Simulation summary

Q: What does r2SCAN+rVV10 with HSE06 band edges give for the Ga vacancy in K$_6$Na$_3$GaSb$_4$ (P6$_3$/mmc) (in the growth regime where the defect forms most readily) (remark: further charges may be stable)?
A: The defect formation energy with E$_F$ halfway between the VBM and CBM is 0.88 eV.

Q: What does r²SCAN give for silver subfluoride (Ag2F) (P-3m1)?
A: The shortest Ag–F bond length is 2.46 Å.

Task: estimate the r²SCAN result for a random alloy of La0.1Y0.9NbO4 (C2/c).
Answer: heat of mixing 3.9 meV/atom, enthalpic interaction parameter 0.259 eV per shared site, mass density 5.57 g cm⁻³ and excess volume relative to Vegard's law 0.0 %

Task: estimate the r²SCAN result for a (011)-oriented surface of AgInTiS$_3$ (Cmcm) (outermost layer S, subsurface S and In).
Answer: outward relaxation of surface S atoms relative to the slab center 0.06 Å